Simulation summary

- Nb<sub>6</sub>C<sub>3</sub>N<sub>2</sub> in C2/m, No. 12: DFT (PBEsol) resistivity at 300 K 32.5 μΩ cm
- V-Ru-Pd compound V<sub>6</sub>RuPd in Pm-3, No. 200: BEEF-vdW formation energy -0.17 eV per atom
- AgLi2LaP2 in P-3m1, -3% uniaxial strain along [0001]: hybrid DFT (HSE06) volume 17.8 Å³ per atom
- rubidium cesium scandium selenide (RbCsSc<sub>2</sub>Se<sub>4</sub>) in P-6m2, No. 187: DFT (r2SCAN) lowest optical phonon at the zone centre (negative if imaginary) 41.11 cm⁻¹, mean electronic relative permittivity 5.807, long-wavelength refractive index (mean over directions) 2.410, birefringence (extraordinary less ordinary index) -0.322
- Nb-V-Fe compound Nb<sub>2</sub>V<sub>3</sub>Fe in R-3m, No. 166, +3% (0001) biaxial strain: DFT (r2SCAN) lattice constant a 5.172 Å, lattice constant c 11.53 Å, density 7.355 g/cm³, mean distance to the nearest neighbour 2.564 Å, shortest distance from Fe to its first shell of neighbours 2.434 Å, longest distance from Fe to its first shell of neighbours 2.434 Å
- KLuO2 in P63/mmc: PET-OMAD-S (machine-learned potential) elastic constant C44 51.08 GPa, Poisson's ratio (Hill average) 0.186, longitudinal speed of sound in a polycrystal 4.274 km/s, transverse speed of sound in a polycrystal 2.655 km/s, elastic Debye temperature 355.3 K
- beryllium cadmium selenide (BeCdSe<sub>2</sub>) in P-4m2, No. 115, +1% (001) biaxial strain: DFT (PBEsol) volume 22.2 Å³ per atom
- InSnF5 in Immm, +0.75% biaxial strain in the (001) plane: r2SCAN+SOC energy relative to the unstrained cell 0.709 meV/atom, mean in-plane stress, positive in tension 0.722 GPa
- platinum nickel germanide (PtNi<sub>3</sub>Ge<sub>2</sub>) in P4mm, No. 99: PBEsol+DMFT largest lasting moment of a d shell in the paramagnet 0.037 μB, largest instantaneous moment of a d shell 0.982 μB, mass enhancement of the quasiparticles 1.212
- Cr-Au compound CrAu<sub>4</sub> in C2/m, No. 12, +4.5% (001) biaxial strain: HISS calculated band gap 0.00 eV
- AgGa2Ge in P4/mmm: PET-OMat-S (machine-learned potential) (remark: doubtful: it relaxed to a cell whose proportions differ from the given one's by over 8%) lowest optical phonon at the zone centre (negative if imaginary) 10.87 cm⁻¹
- In<sub>4</sub>SbN<sub>3</sub> in P-43m, No. 215: DFT (r2SCAN) formation energy 0.20 eV per atom
- potassium sodium bromide (K<sub>2</sub>NaBr<sub>3</sub>) in Immm, No. 71: DFT (PBEsol) mean electronic relative permittivity 2.719, long-wavelength refractive index (mean over directions) 1.649
- cesium gold bromide (Cs<sub>5</sub>AuBr<sub>4</sub>) in I4/mmm, No. 139: hybrid DFT (HSE06) calculated band gap 3.28 eV
- GaTeH in P1, No. 1: vdW-DF-cx volume 26.9 Å³ per atom
- K<sub>2</sub>GeCl<sub>6</sub> in I4/m, No. 87, sheared by +4.5% between the [100] and [001] axes: DFT (r2SCAN) mean distance to the nearest neighbour 2.525 Å, shortest distance from Cl to its first shell of neighbours 2.304 Å, longest distance from Cl to its first shell of neighbours 2.309 Å